DFT results

According to rev-vdW-DF2, the surface step PtF* + H* → Pt* + HF* on the Pt(111) surface (remark: this method missed its lab check; the saddle is only one stage's, and another may be higher; DFT didn't follow the whole path) has an activation barrier from reactants adsorbed at infinite separation of 0.51 eV.
At the optB88-vdW//rev-vdW-DF2 level, the reaction Mo(CH2CHCH2)Cp(CO)2* + O* → MoCp(CO)2* + CH2CH(CH2)O* on Mo(110) precovered with 4.6 O per nm² (1.75 nm² cell) (remark: the same calculation in rev-vdW-DF2 missed its lab check on clean surfaces' barriers; only an estimate, as no saddle converged) shows an activation barrier from reactants adsorbed at infinite separation of 1.85 eV.
At the rev-vdW-DF2 level, the reaction MoF₅* + Si* → MoF₄* + SiF* on Si-terminated Mo₃Si(110) precovered with 8.9 Si per nm² (supercell area of 1.35 nm²) (remark: this method missed its lab check on clean surfaces' barriers; only an estimate, as no saddle converged) shows an activation barrier from reactants adsorbed at infinite separation of 0.37 eV.
At the RPBE//rev-vdW-DF2 level, the reaction Ir(hfac)(CO)2* + O* → Ir(hfac)(CO)* + CO2* on Ir(111) precovered with 5.0 O per nm² (1.61 nm² cell, hfac: hexafluoroacetylacetonate) (remark: the barrier may be far too high, as the path may not begin at the reactant's lowest pose; the barrier may be too low, as DFT didn't follow the whole path; DFT didn't follow the whole path) shows an activation barrier from reactants adsorbed at infinite separation of 2.01 eV.
According to RPBE//rev-vdW-DF2, ZrHF₃* + H* ⟶ ZrF₃* + H₂* on the Al-terminated (110) slab of ZrAl₃ in the D0₂₃ structure (remark: the saddle is mainly another motion than the bond's breaking) has an activation barrier from reactants adsorbed at infinite separation of 1.17 eV.
At the RPBE//rev-vdW-DF2 level, the reaction Mo(N(CH3)2)4* + H* → Mo(N(CH3)2)3* + HN(CH3)2* on Si-terminated Mo5Si3(110) (remark: a lower path, on which other bonds change too, may exist; a much lower path may exist) shows an activation barrier from reactants adsorbed at infinite separation of 2.97 eV.
According to RPBE//rev-vdW-DF2, the reaction CHCHCHCCH* + O* → CHCCHCHC* + OH* on Cu(111) has an activation barrier from reactants adsorbed at infinite separation of 1.02 eV.
At the optB88-vdW//rev-vdW-DF2 level, the reaction AlCl* + H* → Al* + HCl* on Al/Cu-terminated θ-CuAl2(101) (remark: the same calculation in rev-vdW-DF2 missed its lab check) shows an activation barrier from reactants adsorbed at infinite separation of 1.75 eV.
According to r2SCAN+rVV10//rev-vdW-DF2, the reaction RhCp(CO)2* + O* → Rh(CO)2* + cyclo[CH(O)CHCHCHCH]* on Rh(211) (remark: the same calculation in rev-vdW-DF2 missed its lab check; a bond is so stretched that an adsorbate may be little more than its pieces; the barrier may be far too high, as the path may not begin at the reactant's lowest pose; the slab's lower magnetic state isn't used) has an activation barrier from reactants adsorbed at infinite separation of 1.96 eV.
According to r2SCAN+rVV10//rev-vdW-DF2, the reaction W(C6H6)2* + O* → W(C6H6)* + cyclo[CH(O)CHCHCHCHCH]* on W(110) (remark: the same calculation in rev-vdW-DF2 missed its lab check; only an estimate, as no saddle converged) has an activation barrier from reactants adsorbed at infinite separation of 1.53 eV.
According to RPBE//rev-vdW-DF2, the reaction Si2H6* + Cl* → SiH3SiH2* + HCl* on Si-terminated PtSi(011) (axes b < a < c) precovered with 6.3 Cl per nm² (supercell area of 1.58 nm²) (remark: the layer rearranges into a higher form than its reference, and a lower one may exist; the barrier may be too high, as the path starts above the reactants' lowest state; the surface itself rearranges) has an activation barrier from reactants adsorbed at infinite separation of 2.17 eV.
According to rev-vdW-DF2, the elementary step H₂O(ads) + O(ads) → 2 OH(ads) on Ru(10-15) precovered with 8.9 O atoms/nm² (supercell area of 1.35 nm²) (remark: this method missed its lab check on clean surfaces' barriers; the layer rearranges into a higher form than its reference, and a lower one may exist; the search may have missed a lower arrangement of the layer) has an activation barrier from reactants adsorbed at infinite separation of 0.35 eV, an activation barrier for the back reaction starting from separately adsorbed products of 0.49 eV and an ETS(covered) − ETS(clean), both relative to the gas phase of 1.01 eV.
At the optB88-vdW//rev-vdW-DF2 level, MoNF₅_ads + H_ads → MoNF₄_ads + HF_ads on Mo₂N(001) (β phase, Mo/N-terminated) (remark: the same calculation in rev-vdW-DF2 missed its lab check; the program warned about an electronic state; the path's real top is probably higher; only an estimate, as no saddle converged) shows an activation barrier from reactants adsorbed at infinite separation of 1.34 eV.
At the RPBE//rev-vdW-DF2 level, *H₂O + *I → *HI + *OH on the mixed Si/Ti-terminated Ti₅Si₃(0001) surface (remark: the program warned about an electronic state; only an estimate, as no saddle converged) shows an activation barrier from reactants adsorbed at infinite separation of 1.55 eV.
At the optB88-vdW//rev-vdW-DF2 level, the reaction ZrCp2Cl2* + SiH3* → ZrCp2Cl* + SiH3Cl* on Si-terminated ZrSi2(021) (axes c < a < b) (remark: the same calculation in rev-vdW-DF2 missed its lab check; the barrier may be far too high, as the path may not begin at the reactant's lowest pose) shows an activation barrier from reactants adsorbed at infinite separation of 1.62 eV.
According to r2SCAN+rVV10//rev-vdW-DF2, the conversion of Al(N(CH₃)₂)3 and Ti(CH₃)Cl₃ into Al(N(CH₃)₂)3Cl and Ti(CH₃)Cl₂ (all adsorbed) on the aluminum-terminated (110) face of Al₃Ti (remark: the same calculation in rev-vdW-DF2 missed its lab check) has an activation barrier from reactants adsorbed at infinite separation of 1.47 eV.
At the RPBE//rev-vdW-DF2 level, the reaction Al(CH3CH(CH2)CH3)* + H* → Al* + CH3CH(CH3)CH3* on Al-terminated Ni2Al3(10-11) shows an activation barrier from reactants adsorbed at infinite separation of 1.86 eV.
According to r2SCAN+rVV10//rev-vdW-DF2, the reaction Hf(N(CH3)2)3N* + H* → Hf(N(CH3)2)2N* + HN(CH3)2* on Hf/N-terminated HfN(100) (remark: the same calculation in rev-vdW-DF2 missed its lab check; a much lower path may exist) has an activation barrier from reactants adsorbed at infinite separation of 2.45 eV.
According to optB88-vdW//rev-vdW-DF2, the reaction Cu(acac)2* + H* → Cu(acac)* + Hacac* on Al/Cu-terminated η2-CuAl(001) (axes b < c < a) (Hacac: acetylacetone (enol), acac: acetylacetonate) (remark: the same calculation in rev-vdW-DF2 missed its lab check; the path's real top is probably higher; only an estimate, as no saddle converged) has an activation barrier from reactants adsorbed at infinite separation of 1.67 eV.
According to r2SCAN+rVV10//rev-vdW-DF2, the Langmuir–Hinshelwood step Co(tmeda)Cl₂* + SiH₃* → Co(tmeda)Cl* + SiH₃Cl* on Si-terminated CoSi₂(111) (tmeda: tetramethylethylenediamine) (remark: the same calculation in rev-vdW-DF2 missed its lab check; only an estimate, as no saddle converged; the top lies below the separated reactants or products) has an activation barrier from reactants adsorbed at infinite separation of 0.27 eV.
According to RPBE//rev-vdW-DF2, the reaction TiCpCl3* + H* → TiCl3* + CpH* on Si/Ti-terminated C54-TiSi2(131) (axes a < b < c) (remark: the saddle is only one stage's, and another may be higher; DFT didn't follow the whole path) has an activation barrier from reactants adsorbed at infinite separation of 1.91 eV.
According to optB88-vdW//rev-vdW-DF2, the surface reaction NiCl₂(ads) + BH₂(ads) → NiCl(ads) + BH₂Cl(ads) on Ni(111) (remark: the same calculation in rev-vdW-DF2 missed its lab check; only an estimate, as no saddle converged) has an activation barrier from reactants adsorbed at infinite separation of 0.49 eV.